Simulation summary

| Formula | Case | Theory | Remark | IP [eV] |
|---|---|---|---|---|
| In6TeS5 | atomically thin sheet, +1.5% uniaxial strain along a shortest lattice vector, other dimensions held | r2SCAN+rVV10 | doubtful | 6.52 |
| Ge4SSeTe2 | atomically thin sheet, +3.2% biaxial strain in its plane | HSE06@PBE | doubtful: the step to a band edge, which was taken from another method's bands, may not hold here | 4.92 |
| ScInSe3 | atomically thin sheet | HSE06 | - | 6.66 |
| ZrS2 | atomically thin sheet | r2SCAN+SOC | - | 6.77 |
| Ge2SeTe | atomically thin sheet, +1% biaxial strain in its plane | rev-vdW-DF2 | - | 4.59 |
| HfZrSe4 | atomically thin sheet | PBE | - | 5.59 |
| GeS | atomically thin sheet, +1.5% biaxial strain in its plane | PBE | doubtful: it relaxed to a cell whose proportions differ from the given one's by over 8% | 5.16 |
| SnMgO2 | atomically thin sheet, +2% biaxial strain in its plane | PBE | - | 5.01 |
| BiSbS3 | atomically thin sheet | HSE06@PBE | - | 6.11 |
| HfO2 | atomically thin sheet | PW91 | - | 7.95 |
| BiSb3Te6 | sheet | r2SCAN+rVV10 | - | 5.29 |
| MoSe2 | atomically thin sheet, -1.5% biaxial strain in its plane | HSE06 | - | 5.67 |
| WRe2S3Se3 | atomically thin sheet | HSE06@PBE | doubtful | 4.82 |
| PbO | atomically thin sheet | PBEsol | - | 4.68 |
| PtTe2 | atomically thin sheet, +0.75% uniaxial strain along a shortest lattice vector | PBE | - | 4.79 |
| Bi2Sb2Se3TeS2 | atomically thin sheet | PBEsol | doubtful | 5.68 |
| Ge2SbScSe5 | atomically thin sheet, -2% biaxial strain in its plane | PBEsol | doubtful | 4.54 |
| In3Ga3Se2STe3 | atomically thin sheet | PBE | doubtful | 4.71 |
| Si2AsP | atomically thin sheet, +2% biaxial strain in its plane | PBEsol | doubtful | 5.63 |
| WMoTe4 | atomically thin sheet | HSEsol | - | 5.15 |
| RbF | atomically thin sheet | HSE06 | - | 7.04 |
| SnSe | atomically thin sheet | HSE06@PBE | - | 4.31 |
| PbSn3O4 | atomically thin sheet, +1.2% uniaxial strain along a shortest lattice vector | HSE06@PBE | doubtful | 5.29 |
| In3GaSe3S | atomically thin sheet, +0.75% biaxial strain in its plane | LDA | - | 6.14 |